First-principles data

We ran r2SCAN+rVV10 on Mg2GeSe4 [I-42m] and found that its bulk elastic modulus is 32 GPa.